PET-MAD-S 1.6 (machine-learned potential) gives InTe2 (P-3m1) (-1% isotropic strain within the (001) plane) an atomic volume of 30.4 Å³/atom.